Computed values

Within HSE06, the vacancy–Zr complex (V(Al)–Zr(Al)) in wurtzite AlN [P63mc] (charge -1, spin 1/2, about C1 symmetry, nucleus: N with 4 Al at 1.89 to 1.90 Å, 2.89 Å from the atom with the most spin, the lower in isotropic coupling's size of 2 such) is found to have a ¹⁴N isotropic hyperfine coupling constant of 4.14 MHz, a dipolar hyperfine coupling T of ¹⁴N (A∥ = A_iso + 2T) of 1.97 MHz, a ¹⁴N quadrupole coupling constant e²qQ/h of -0.04 MHz, a ∫(ρ↑ − ρ↓) dV over the atom's Voronoi cell of 0.033 electrons, a s-orbital spin population in the atom's PAW sphere of 0.002 electrons and an integrated p spin density inside the atomic PAW sphere of 0.024 electrons.